Calculated properties

FeLa₁₇O₃₆Sn₆ in P1
functional: DFT (r2SCAN)
bulk modulus B_0: 85 GPa

ZrCuZn5 in Pnma
functional: DFT (r2SCAN)
bulk modulus B_0: 116 GPa

CrTeBr in Pmmn
functional: r²SCAN+rVV10
bulk modulus B_0: 30 GPa

HfO₆PrSb in P312
functional: DFT (r2SCAN)
bulk modulus B_0: 145 GPa

Hg₄Se₆Si in Cc
functional: r²SCAN+rVV10
bulk modulus B_0: 37 GPa

LiPr3Rh3 in Cmcm
functional: DFT (r2SCAN)
bulk modulus B_0: 79 GPa

O₂Ti₃ in R-3c
functional: DFT (r2SCAN)
bulk modulus B_0: 216 GPa

Eu₃NbO₆ in P2₁/c
functional: DFT (r2SCAN)
bulk modulus B_0: 139 GPa

La₁₀O₃Sn₄ in I4/mmm
functional: r²SCAN+rVV10
bulk modulus B_0: 71 GPa

CrTi2O6 in C2/m
functional: r²SCAN+U
bulk modulus B_0: 223 GPa

ordered Ge₀.₅Si₀.₅O₂ in P3₁21
functional: r²SCAN+rVV10
bulk modulus B_0: 46 GPa

Ca₂F₅NSr₂ in Immm
functional: r²SCAN+rVV10
bulk modulus B_0: 69 GPa